Calculated properties

Compound, Symmetry, observed, Method, Result
Ti4CrGe3, "P-31m, No. 162", -, r²SCAN, ρ 6.24 g cm⁻³; energy above the lowest-energy combination of other phases 23 meV per atom; energy of cohesion 4.86 eV atom⁻¹; density of states at the Fermi energy 0.49 per eV per atom
Si2TeS, Pm, -, r2SCAN+rVV10, mean absorption cross section per unit volume of a small sphere in water at wavelengths from 400 to 700 nm 12.1 μm² per μm³
ScAsTe, "Pnma, No. 62", -, r²SCAN, high-frequency dielectric constant ε∞ (r2SCAN) 25.59
Ba2CuTeO6, "I4/mmm, No. 139", -, r2SCAN+U, site magnetic moment (max.) 0.72 μ_B; magnetic polarization J 0.00 T; FM stabilisation energy against the most favourable competing order -22 meV per magnetic atom
InAl2N3, "P63mc, No. 186", -, r²SCAN, V/N 12.1 Å³ per atom
SrNi3S3, P63/m, -, r2SCAN+rVV10, bulk elastic modulus 74 GPa
Zn3BeTe4, "P-43m, No. 215", -, AMSET (on r2SCAN's bands), electron mobility (μe) in the PD 167.3 cm² V⁻¹ s⁻¹; mobility μp of holes in the photodiode material 91.4 cm² V⁻¹ s⁻¹
B1 ZrC, -, bulk modulus = 206 GPa (298 K), r2SCAN+rVV10, bulk elastic modulus 234 GPa